Computed values

formula & space group & system & method & remark & result \\
\hline
Bi$_{2}$WO$_{6}$ & P4$_{2}$/mnm & substitutional nitrogen on the oxygen site (NO) (2-fold site), 1-in-24 replacement & DFT (PBEsol) & - & substitutional energy 4.3 eV \\
NaLiBa$_{2}$H$_{6}$ & P4/mmm & substitutional cadmium on the sodium site (CdNa), 1-in-4 replacement & DFT (PBEsol) & - & calculated widest band gap in the vicinity of the Fermi level 1.971 eV; calculated E$_{LUMO}$ − E$_{HOMO}$ 0.000 eV \\
Sr2Pd3AgBi4 & P-4m2 & neutral Sr vacancy, 30-atom cell & r2SCAN meta-GGA & - & average outward displacement of the defect's nearest neighbors 0.002 Å; largest atomic shift in the host crystal 0.176 Å \\
La$_{2}$NiSb & Pnma & - & HSE06 hybrid DFT & doubtful: it includes the strain energy of another functional's geometry & E$_{form}$ -0.9 eV per atom \\